| Compound | Case | Functional | Result |
|---|---|---|---|
| third transition state in the aqueous cleavage of the Ge-Ge bond of GeH3-GeH3 (a cluster model of germanium) by F⁻ with NH4⁺ | 3 further explicit waters, etchant at 1 mol/L, its parts already together, direct path with no adduct; at this point: H transfer | B3LYP-D4/C-PCM | distance between the central Ge and the leaving Ge 4.379 angstrom; modulus of the imaginary frequency ωi 1330 cm-1 |
| first transition state in the aqueous oxidation of the Ge-Ge bond of Ge(OGeH3)3-GeH3 (a cluster model of germanium under its native oxide) by HO2⁻ | 3 further explicit waters, etchant at 1 mol/L, multistep oxidation; at this point: Ge-O forms | B3LYP-D4/C-PCM | distance between the central Ge and the leaving Ge 2.422 angstrom; modulus of the imaginary frequency ωi 47 cm-1; Ge-O distance (forming bond) 2.645 angstrom; angle between the forming bond and the leaving-group bond 75 deg |
| first intermediate in the aqueous cleavage of the Ge-Ge bond of Ge(OH)3-GeH3 (a cluster model of germanium) by NH2O⁻ | 3 further explicit waters, etchant at 1 mol/L, associative path; at this point: adduct | B3LYP-D4/C-PCM | distance between the central Ge and the leaving Ge 2.446 angstrom |
| second transition state in the aqueous cleavage of the Ge-Ge bond of Ge(OGeH3)(GeH3)2-GeH3 (a cluster model of germanium under its native oxide) by HF2⁻ | 3 further explicit waters, etchant at 1 mol/L, direct path with no adduct; at this point: H transfer | B3LYP-D4/C-PCM | distance between the central Ge and the leaving Ge 4.092 angstrom; modulus of the imaginary frequency ωi 1011 cm-1 |